Compound, Symmetry, System, Theory, Remark, Surface energy γ [J/m^2]
Co2AsI(11-20) surface, No. 187, 7.2-Å-thick slab, BLYP, doubtful: it includes the strain energy of another functional's geometry, 0.00
D019 MoCo3, P63/mmc, "(0001) surface, 4.1 Å film", EAM (force field), -, 1.76
ZrVN2(10-10) surface, No. 166, 3.6-Å-thick slab, DFT-r2SCAN, -, 2.05
B2AlP2As(11-20) surface, No. 156, 7.0-Å-thick slab, DFT-PBE, -, 0.85
HfSnO4(010) surface, No. 11, 5.2-Å-thick slab, DFT-PBE, -, 1.51
LiRh(11-20) surface, No. 187, 7.9-Å-thick slab, DFT-PBE, doubtful: it includes the strain energy of another functional's geometry, 1.51
ordered In0.5Ga0.25Al0.25P(010) surface, No. 8, 4.0-Å-thick slab, DFT-PBE, doubtful: it includes the strain energy of another functional's geometry, 0.53
ordered Hf0.5Zr0.5O2(010) surface, No. 59, 7.2-Å-thick slab, DFT-PBE, -, 0.92